DFT results

At the HSE level, CdHgO2 (space group R-3m) shows a formation energy of -0.69 eV/atom.

At the MS-B86bl level, CoCu2Al8 (space group C2/m) (remark: doubtful: it includes the strain energy of another functional's geometry) shows a formation energy of -0.17 eV/atom.

At the SevenNet-l3i5 (machine-learned potential) level, Y4Mg6Si3Ge (space group P1) shows a formation energy of -0.46 eV/atom.

According to GGA-PBEsol, Mg2HgZn2Te5 (space group Imm2) has a formation energy of -0.51 eV/atom.

At the SevenNet-l3i5 (machine-learned potential) level, RuCo2Ni (space group P-6m2) shows a formation energy of 0.12 eV/atom.

At the PET-OMAD-S (machine-learned potential) level, Ti3AgTe6 (space group R-3) shows a formation energy of -0.61 eV/atom.

At the MACE-MPA-0 (machine-learned potential) level, SiC2N4 (space group Pn-3m) shows a formation energy of -0.30 eV/atom.

According to r2SCAN+SOC, HfW3N2 (space group P4mm) has a formation energy of -0.63 eV/atom.

According to GGA-PBEsol, Ba4GaGe7 (space group P-6m2) has a formation energy of -0.54 eV/atom.

At the r²SCAN level, Zr10MoW (space group P-1) shows a formation energy of 0.05 eV/atom.

At the SCAN+rVV10 level, Rh2AgSi (space group P4/mmm) (remark: doubtful: it includes the strain energy of another functional's geometry) shows a formation energy of -0.53 eV/atom.

At the PET-MAD-S 1.6 (machine-learned potential) level, Na3CuHg2Ge2S8 (space group C2) shows a formation energy of -0.67 eV/atom.

At the HSE level, ScPd7Ga2 (space group I4/mmm) (remark: doubtful: it includes the strain energy of another functional's geometry) shows a formation energy of -0.86 eV/atom.

At the PET-OMat-S (machine-learned potential) level, Cs2NbClI5 (space group I4mm) shows a formation energy of -1.23 eV/atom.

According to GGA-PBEsol, CuTe2Se2 (space group C2/c) has a formation energy of 0.00 eV/atom.

According to GGA-PBEsol, MgNbCo2 (space group P4/mmm) has a formation energy of -0.06 eV/atom.